Calculated properties

HfAg4 (space group I4/m) was studied in r²SCAN, where its elastic constant C16 equals -2.1 GPa.
VTi2Te6 (space group No. 12) was studied in r²SCAN+rVV10, where its elastic constant C11 equals 42.0 GPa, its elastic constant C12 equals 23.6 GPa, its elastic constant C13 equals 20.2 GPa, its elastic constant C22 equals 87.4 GPa, its elastic constant C23 equals 16.1 GPa and its elastic constant C33 equals 76.7 GPa.
SnNi2La2 (space group No. 127) was studied in r²SCAN, where its elastic constant C11 equals 84.0 GPa, its elastic constant C12 equals 61.2 GPa, its elastic constant C13 equals 61.3 GPa, its elastic constant C33 equals 104 GPa, its elastic constant C44 equals 37.9 GPa and its elastic constant C66 equals 35.4 GPa.
GaSc4N2S (space group No. 187) was studied in r²SCAN, where its elastic constant C11 equals 253 GPa, its elastic constant C12 equals 68.6 GPa, its elastic constant C13 equals 71.0 GPa, its elastic constant C33 equals 245 GPa and its elastic constant C44 equals 94.4 GPa.
WCrRh6 (space group P4/mmm) was studied in r²SCAN, where its elastic constant C11 equals 514 GPa, its elastic constant C12 equals 101 GPa, its elastic constant C13 equals 189 GPa, its elastic constant C33 equals 435 GPa, its elastic constant C44 equals 201 GPa and its elastic constant C66 equals 118 GPa.
Within r²SCAN+U, Ti8O13 (space group No. 148) is found to have an elastic constant C15 of -7.7 GPa.
Within r²SCAN, BaUTiO6 (space group P21/c) is found to have an elastic constant C44 of 40.5 GPa, an elastic constant C55 of 28.1 GPa, an elastic constant C66 of 37.6 GPa, an elastic constant C15 of -9.5 GPa, an elastic constant C25 of -15.3 GPa and an elastic constant C35 of -27.4 GPa.
Within r²SCAN+rVV10, C2H8Cl2MnN4O2 (space group Iba2) is found to have an elastic constant C44 of 6.6 GPa, an elastic constant C55 of 4.6 GPa and an elastic constant C66 of 18.7 GPa.